DFT results

crystal; space group; method; result
Hf4Cu11Ni; Cm, #8; DFT (r2SCAN); "mean distance from Ni to its 12 nearest neighbours 2.676 Å; mean distance from Cu to its 12 nearest neighbours 2.691 Å"
Ir2Co8NiPt; C2, #5; DFT-PBEsol; "mean distance from Ni to its 12 nearest neighbours 2.509 Å; mean distance from Pt to its 12 nearest neighbours 2.572 Å"
Pt2CoNi3Cu6; Cm; DFT (r2SCAN); "mean distance from Ni to its 12 nearest neighbours 2.556 Å; mean distance from Co to its 12 nearest neighbours 2.560 Å"
Nb4NiPt3; Fmm2, #42; DFT (r2SCAN); mean distance from Ni to its 12 nearest neighbours 2.804 Å